Simulation summary

Rh3Hf2Sc (P4/mmm) was studied in r2SCAN, where its mean Bader basin volume (Sc) equals 10.5 Å³, its mean Bader basin volume (Hf) equals 13.1 Å³ and its mean Bader basin volume (Rh) equals 21.9 Å³.